Computed values

compound; case; theory; remark; nearest-neighbour distance dNN of Hf (neighbour: N), charge +1 [Å]; magnitude of the Hf displacement from its lattice site for defect charge +1 [Å]
alpha-Si3N4; hafnium substitutional on silicon, on the 6c site with 4 N neighbours at a mean 1.74 Å; r2SCAN; this charge state isn't settled; 1.97; 0.14